Computed values

We ran rev-vdW-DF2 on the reaction dmap* → CH3N(CH3)CH2C(CH3)O* + H* on Ni/Si-terminated NiSi(010) (axes b < a < c) (dmap: 1-dimethylamino-2-propoxide) (remark: not checked against measurements) and found that its reaction energy with each species adsorbed separately is -0.28 eV. We ran HSE06 on a Cu_Ti center in rutile O2Ti [P42/mnm] (charge 0, spin 3/2, about C1 symmetry, nucleus: O with 1 Cu at 1.97 Å and 2 Ti at 2.14 to 2.17 Å, 1.97 Å from the atom with the most spin) (remark: a lower, rearranged state exists) and found that its ¹⁷O A-tensor eigenvalue of smallest magnitude is -5.48 MHz, its ¹⁷O principal hyperfine coupling constant (middle by magnitude) is 22.6 MHz, its oxygen-17 hyperfine interaction tensor eigenvalue farthest from zero is -111 MHz and its core correction A1c to the ¹⁷O Fermi-contact hyperfine coupling is 45.7 MHz. We ran r2SCAN on w-Al0.75Sc0.25N with Zn at 18.8% of the metal sites and charge-balancing vacancies at 6.25% of the N sites (unstressed, disorder represented by a single Al27Sc12Zn9N45 quasirandom cell) (remark: not checked against measurements) and found that its cell parameter a is 3.274 Å and its c is 5.076 Å. When Ga on Al's site at the superlattice intrinsic stacking fault on (111) in Al3Sc [Pm-3m] (with a shift of 1/3[-1-12]) is calculated with PBEsol on r²SCAN geometries (remark: not checked against measurements), the segregation energy at the site closest to the fault plane (negative = bound) is -0.011 eV. We ran r2SCAN on interstitial H in amorphous InGaZnO4 (168-atom sample no. 7) (remark: a learned potential made the glass; not checked against measurements; the RPA puts such levels lower in energy; the trap may ionise in a larger cell) and found that its Ec − E(+1/-1), lowest-energy site for each charge state is -0.81 eV. When a Re_i center in diamond cubic Si [Fd-3m] (charge 0, spin 1/2, about D2 symmetry, nucleus: Si with 4 Si at 2.35 to 2.39 Å and 1 Re at 2.72 Å, 2.72 Å from the atom with the most spin, mean of 2 alike, the lower in isotropic coupling's size of 2 such) is calculated with DD-PBE0 on HSE06 geometries (remark: sensitive to the k-mesh; rough, as it's sensitive to the k-mesh; the isotropic part lacks core polarization), the isotropic hyperfine interaction with the ²⁹Si nucleus is 8.72 MHz and the anisotropic ²⁹Si hyperfine constant b (A∥ = a + 2b) is -0.36 MHz. We ran HSE06 on r²SCAN geometries on the intrinsic stacking fault on (111) in AsIn [F-43m] (3% compressive strain normal to the plane, including the work done against the constant normal stress, periodic repeat of 48 Å) (remark: not checked against measurements; the cell has little or no gap; a shift away from the gap comes only from the repetition) and found that its calculated bandgap narrowing is -0.016 eV, its VBM shift relative to the perfect crystal is -0.005 eV and its ΔEc relative to the perfect crystal (positive = higher in energy) is 0.011 eV. When Be on B's site in zinc-blende BP [F-43m] (charge -1, no free-carrier scattering) is calculated with r²SCAN + T-matrix and Boltzmann transport (remark: this method missed its lab check on dopants that give free carriers), the defect density threshold for 10% suppression of κph at room temperature is 2.4e+19 cm^-3 and the defect density threshold for 50% suppression of κph at room temperature is 3.9e+20 cm^-3.